With transition-state theory on r2SCAN+rVV10, we obtain for the etch step (*O)3SiF + HF(g) → (*O)2SiF2 + *OH (HF breaking the Si-O back bond; biaxially strained by -2%) on (101) surface of α-cristobalite SiO2 with a single-silanol density of 4.9 nm⁻² (lateral cell size: 1.57 nm²) (remark: this method missed its lab check on barriers; a lower path may exist) a log10 of the rate of crossing the barrier in s⁻¹ (from the gas at 1 Torr, per free site, 250 °C) of -6.5, a log10 of the rate of crossing the barrier in s⁻¹ (from the gas at 1 Torr, per free site, 600 °C) of -2.8, a log10 of the rate constant of crossing the barrier in s⁻¹ (from the adsorbed state, 25 °C) of -14.2, a log10 of the rate constant of crossing the barrier in s⁻¹ (from the adsorbed state, 250 °C) of -2.9 and a log10 of the rate constant of crossing the barrier in s⁻¹ (from the adsorbed state, 600 °C) of 3.2.